DFT results

Within HISS, Bi_Si-Te_Si in Si-I (net magnetization 0 μB (q = +3), 1 μB (q = +2)) (remark: one charge is never the lowest (negative U); the pair isn't bound at some charges; other motions may carry the capture; such barriers missed their lab check, and real ones can be far lower) is found to have a nonradiative electron capture barrier in the Marcus approximation, charge state +3 before capture of 1.06 eV.
Within HSE06 hybrid DFT, O_C-V_C in 4H-SiC (P6_3mc, #186) (C_h–C_k site pair, M(q = +2) = 0 μ_B, M(q = +1) = 1 μ_B) (remark: such barriers missed their lab check, and real ones can be far lower) is found to have a nonradiative electron capture barrier in the Marcus approximation, charge state +2 before capture of 0.72 eV, a hole capture barrier Eb (classical, CCD, initial charge state q = +1) of 0.35 eV and a Marcus activation energy for hole capture by the defect in charge state +1 of 0.23 eV.
S_C-H_i in diamond (C) (net magnetization 0 μB (q = +1), 1 μB (q = 0)) was studied in r2SCAN meta-GGA (remark: the carrier changes its orbital on the way; such barriers missed their lab check, and real ones can be far lower), where its nonradiative electron capture barrier in the Marcus approximation, charge state +1 before capture equals 0.20 eV.
Within HISS, C_Si-C_Si in beta-Si3N4 (P6_3/m, #176) (M_tot = 0 μ_B at q = -2, M_tot = 1 μ_B at q = -3, metastable state at q = -2) (remark: it has rearranged away from the named sites; one charge is never the lowest (negative U); other motions may carry the capture; the carrier changes its orbital on the way; one vibration describes it poorly; such barriers missed their lab check, and real ones can be far lower) is found to have a Marcus activation energy for hole capture by the defect in charge state -3 of 0.42 eV.